crystal & symmetry & functional & result \\
\hline
Al3ZnPt4 & I4/mmm & DFT (r2SCAN) & mean Bader basin volume (Pt) 22.1 Å³; mean Bader basin volume (Zn) 10.7 Å³; mean Bader basin volume (Al) 5.1 Å³ \\
PrCo4B4 & P42/n & DFT (r2SCAN) & mean Bader basin volume (Pr) 17.3 Å³; mean Bader basin volume (Co) 10.6 Å³; mean Bader basin volume (B) 8.6 Å³ \\
ZrPdSrTe3 & P2_1/m & r2SCAN+rVV10 & mean Bader basin volume (Sr) 19.8 Å³; mean Bader basin volume (Pd) 21.0 Å³; mean Bader basin volume (Zr) 14.9 Å³; mean Bader basin volume (Te) 36.9 Å³ \\
C14H10BrMnN2O3S & P-1 & r2SCAN+rVV10 & mean Bader basin volume (N) 11.7 Å³; mean Bader basin volume (H) 6.3 Å³; mean Bader basin volume (Mn) 8.3 Å³; mean Bader basin volume (C) 10.1 Å³; mean Bader basin volume (O) 19.5 Å³; mean Bader basin volume (S) 26.8 Å³ \\
In7Ag4La3 & C2/m & DFT (r2SCAN) & mean Bader basin volume (La) 24.5 Å³; mean Bader basin volume (Ag) 24.2 Å³; mean Bader basin volume (In) 25.1 Å³ \\
TiLa2CaO6 & R-3 & DFT (r2SCAN) & mean Bader basin volume (Ca) 10.7 Å³; mean Bader basin volume (La) 18.8 Å³; mean Bader basin volume (Ti) 6.7 Å³; mean Bader basin volume (O) 13.5 Å³ \\
Hf2Mg2SrO7 & I4/mmm & DFT (r2SCAN) & mean Bader basin volume (Sr) 17.6 Å³; mean Bader basin volume (Mg) 4.7 Å³; mean Bader basin volume (Hf) 9.6 Å³; mean Bader basin volume (O) 14.7 Å³ \\
Cu2Mg7Ca3 & R-3m & DFT (r2SCAN) & mean Bader basin volume (Ca) 17.9 Å³; mean Bader basin volume (Mg) 20.8 Å³; mean Bader basin volume (Cu) 48.7 Å³ \\